Computed values

With HSE06-D3(BJ)//r²SCAN+rVV10, we obtain for the reaction N-AlMeCl* + NH2 → N-AlMe(NH2)* + Cl (ligand's substitution by a radical; following N-H* + AlMe2Cl → N-AlMeCl* + CH4; the grafted Al is bonded to one N and one NH2 of the surface) on AlN(10-10), with one NH2 on each top Al and one H on each top N (0.93 nm² cell) a computed energy gap of the unreacted thin slab including surface states of 4.94 eV, a top of the slab's occupied states referenced to vacuum before the step of -6.44 eV, a vacuum-referenced LUMO level of the slab prior to the reaction of -1.50 eV, a computed E_gap (thin slab, incl. surface states, TS) of 2.58 eV, a computed thin-slab band gap with surface states for the product surface after any gaseous product has desorbed of 4.91 eV and a vacuum-aligned highest occupied eigenvalue of the slab in the final state without any gas-phase product of -6.00 eV.

With HSE06-D3(BJ)//r²SCAN+rVV10, we obtain for the reaction O-Hf(C5H5)(NMe2)2* + O → O-HfO(C5H5)(NMe2)* + NMe2 (ligand's substitution by a radical; following O-H* + HfCp(NMe2)3 → O-Hf(C5H5)(NMe2)2* + HNMe2; the grafted Hf is bonded to one O of the surface) on OH-terminated α-cristobalite SiO2(101) with 4.9 OH nm⁻² as single silanols (1.63 nm² surface cell) a computed energy gap of the unreacted thin slab including surface states of 5.06 eV, a top of the slab's occupied states referenced to vacuum before the step of -5.92 eV, a vacuum-referenced LUMO level of the slab prior to the reaction of -0.86 eV, a computed thin-slab band gap with surface states for the product surface after any gaseous product has desorbed of 2.18 eV, a vacuum-aligned highest occupied eigenvalue of the slab in the final state without any gas-phase product of -6.40 eV and a vacuum-referenced LUMO level of the slab after the step and desorption of any gaseous product of -4.22 eV.

With HSE06-D3(BJ)//r²SCAN+rVV10, we obtain for the etch step *In + *AsH2 + HF(g) → *In-F + AsH3(g) (HF turning AsH2 into AsH3; once the site has reacted with 2 HF) on pristine InAs(110) (1.57 nm² supercell) (remark: its k-points omit Γ, so the gap may be too wide; the saddle covers only a later part of the step) a computed electronic gap of the thin slab model at the TS geometry, counting surface states of 2.07 eV.

Calculations on the etch step CCl4(g) → CCl3 (near the surface, with no covalent bond to it) + Cl (on 1 Al), with the surface's Al-O formed, where the CCl3 is held as a cation (CCl4 breaking its C-Cl bond) on adsorbate-free amorphous Al2O3 (1.11 nm² supercell) with HSE06-D3(BJ)//r²SCAN+rVV10 (remark: one patch of a glass that a learned potential made) yield a computed E_gap (thin slab, incl. surface states, before reaction) of 5.36 eV, a highest occupied orbital energy of the initial slab on the absolute vacuum scale of -8.05 eV, an E_LUMO − E_vac of the slab before reaction of -2.69 eV, a computed electronic gap of the thin slab model at the TS geometry, counting surface states of 2.36 eV and a computed Eg of the thin slab with adsorbed products, surface states included of 1.83 eV.

Calculations on the etch step *Zn + *OH + HF(g) + HF(g) → *Zn-F + HF(g) + H2O(g) (HF turning OH into H2O, with a second HF as the proton's relay) on hydroxylated wurtzite ZnO(10-10), with 3.0 terminal OH, 3.0 bridging OH and 3.0 H2O per nm² (1.34 nm² supercell) with HSE06-D3(BJ)//r²SCAN+rVV10 (remark: the saddle covers only a later part of the step) yield a computed electronic gap of the thin slab model at the TS geometry, counting surface states of 3.11 eV.

With HSE06-D3(BJ)//r²SCAN+rVV10, we obtain for the etch step (*Si)(*SiH)2Si• + BCl3(g) → (*Si)(*SiH)2SiCl + BCl2(g) (the dangling bond taking Cl from BCl3) on H-terminated Si(110) (one H per surface Si atom) (1.25 nm² supercell) (remark: its k-points omit Γ, so the gap may be too wide) a computed E_gap (thin slab, incl. surface states, before reaction) of 1.57 eV, a highest occupied orbital energy of the initial slab on the absolute vacuum scale of -5.28 eV, an E_LUMO − E_vac of the slab before reaction of -3.71 eV, a computed electronic gap of the thin slab model at the TS geometry, counting surface states of 1.49 eV, a computed E_LUMO − E_HOMO of the reacted thin slab (surface states counted, any gas product removed) of 2.51 eV and a vacuum-aligned highest occupied level of the product slab, free of gaseous products of -5.71 eV.

Calculations on the etch step *Ga + *NH2 + HF(g) → *Ga-F + NH3(g) (HF turning NH2 into NH3; once the site has reacted with 1 HF) on (10-10) surface of GaN with one NH2 bonded to each outermost gallium atom and one H to each outermost nitrogen atom (0.99 nm² supercell) with HSE06-D3(BJ)//r²SCAN+rVV10 yield a computed E_gap (thin slab, incl. surface states, before reaction) of 3.59 eV, a highest occupied orbital energy of the initial slab on the absolute vacuum scale of -6.04 eV, an E_LUMO − E_vac of the slab before reaction of -2.45 eV, a computed E_LUMO − E_HOMO of the reacted thin slab (surface states counted, any gas product removed) of 3.56 eV, a vacuum-aligned highest occupied level of the product slab, free of gaseous products of -6.28 eV and a vacuum-referenced energy of the slab's lowest unoccupied state after reaction and desorption of any volatile product of -2.72 eV.

Calculations on the etch step (*N)2(*NH)SiCl + H2O(g) → (*N)2SiCl(OH)···*NH2 (H2O adding across the Si-N back bond (to *NH)) on β-Si3N4(0001) with 6.0 Cl and 6.0 NH per nm² (1.50 nm² cell) with HSE06-D3(BJ)//r²SCAN+rVV10 (remark: one edge is a state of the slab's back) yield a computed E_gap (thin slab, incl. surface states, before reaction) of 4.97 eV, a highest occupied orbital energy of the initial slab on the absolute vacuum scale of -7.06 eV, an E_LUMO − E_vac of the slab before reaction of -2.09 eV and a computed electronic gap of the thin slab model at the TS geometry, counting surface states of 4.97 eV.

Calculations on the etch step *ZrF2 + HCl(g) → *ZrF2-Cl + H (on 1 O) (HCl splitting its H-Cl bond) on fluorinated monoclinic ZrO2(001), with 7.5 bridging F per nm² (1.07 nm² supercell) with r²SCAN+rVV10 yield a computed E_gap (thin slab, incl. surface states, before reaction) of 4.43 eV and a computed Eg of the thin slab with adsorbed products, surface states included of 3.85 eV.

With r²SCAN+rVV10, we obtain for the etch step (*O)2Si(OH)2 + H2O(g) + H2O(g) → (*O)Si(OH)3 + *OH + H2O(g) (H2O breaking the Si-O back bond, with a second H2O as the proton's relay; once the site has reacted with 1 H2O) on a-Si2N2O (1.7 NH2 nm⁻², 3.4 OH nm⁻², 3.4 NH nm⁻²) (initial coordination shell of the reacting Si: 4 O at 1.61, 1.62, 1.64 and 1.65 Å, scissile bond 1.65 Å, supercell area 1.18 nm²) (remark: one patch of a glass that a learned potential made; one site of one small amorphous model; the reference surface relaxed to a lower form; the surface is metastable, as it has a lower form) a computed E_gap (thin slab, incl. surface states, before reaction) of 4.41 eV and a computed electronic gap of the thin slab model at the TS geometry, counting surface states of 4.41 eV.

With r²SCAN+rVV10, we obtain for a neutral As atom on N's site in pristine AlN(11-20) (1.07 nm² surface cell) (remark: its k-points omit Γ, so the gap may be too wide) a computed Eg,slab (surface states included), As in the outermost atomic layer of 3.67 eV and a computed slab band gap including surface states, As in the second atomic layer of 3.07 eV.

Calculations on the etch step (*Si)SiCl3 + *Ge-Cl → *Si-*Ge + SiCl4(g), where the two that stay were already bonded before the step (SiCl4 leaving, with a neighbour's Cl; once the site has reacted with 2 Cl2) on Si0.5Ge0.5(100)-(2×1):Cl (one Cl per dimer atom) (Si center with initial d(Si–Cl) = 2.05, 2.05, 2.06 Å and d(Si–Si) = 2.46 Å, breaking the 2.46 Å bond, cell area 1.22 nm²) with HSE06-D3(BJ)//r²SCAN+rVV10 (remark: includes the strain of a crowded layer; its k-points omit Γ, so the gap may be too wide; may include the relief of strain in an etched pit; one random arrangement of the alloy) yield a computed E_LUMO − E_HOMO of the reacted thin slab (surface states counted, any gas product removed) of 1.69 eV, a vacuum-aligned highest occupied level of the product slab, free of gaseous products of -6.56 eV and a vacuum-referenced energy of the slab's lowest unoccupied state after reaction and desorption of any volatile product of -4.87 eV.

Calculations on the reaction N2H4 → NHNH2* + H* (dissociative adsorption) on bare amorphous InGaZnO4 (1.16 nm² cell) with r²SCAN+rVV10 (remark: one patch of a glass that a learned potential made) yield a computed energy gap of the unreacted thin slab including surface states of 1.92 eV, a computed E_gap (thin slab, incl. surface states, TS) of 2.00 eV and a computed thin-slab Eg including surface states in the adsorbed-product state of 1.90 eV.